| Formula | Symmetry | Case | Theory | Remark | Result |
|---|---|---|---|---|---|
| W2GeSi3 | Cmmm | neutral Si vacancy (next to 2 Ge, 3 Si and 5 W), 24-atom cell, from the pure elements | r2SCAN+D3(BJ)+SOC | doubtful: it includes the strain energy of another functional's geometry | ΔE_f 2.45 eV |
| w-InN | - | Zn_In defect, substituted fraction x = 1/18 | SevenNet-l3i5 (machine-learned potential) | - | substitution energy E_sub 0.78 eV |